Task: estimate the r²SCAN result for Ga3Sb2As [P-1].
Answer: average distance from As to its 4 nearest neighbors 2.525 angstrom